First-principles data

Q: What does r²SCAN give for La₂AlO₄ (space group P-1)?
A: The magnetic moment is 0.0 μB per atom.

Task: estimate the r²SCAN+U result for Au₂ZrTiO₅ (space group P-1).
Answer: calculated energy gap 1.5 eV

Q: What does r²SCAN+rVV10 give for ScTi₃Sb₄ (space group P6₃/mmc)?
A: The cell volume per atom is 23 Å3/atom.

Q: What does r²SCAN+rVV10 give for SrAg₂F₄ (space group P4/nmm)?
A: The formation energy per atom is -2.5 eV/atom.